{"formula": "rhombohedral KClF₆", "sg": "R3̄, rhombohedral", "xc": "DFT (PBEsol)", "volume [Å³ per atom]": 14.7}
{"formula": "tetragonal La₅LuIn₂N₂", "sg": "I4/mmm, tetragonal", "xc": "HISS", "calculated band gap [eV]": 0.00}
{"formula": "orthorhombic CsHgZn₃As₃", "sg": "Pmm2, orthorhombic", "xc": "r2SCAN meta-GGA", "volume [Å³ per atom]": 24.7}
{"formula": "monoclinic LaBrClI", "sg": "Pm, monoclinic", "case": "+1.12% shear strain between [100] and [010]", "xc": "DFT (PBEsol)", "remark": "without LO-TO splitting", "highest zone-center phonon frequency [cm⁻¹]": 211}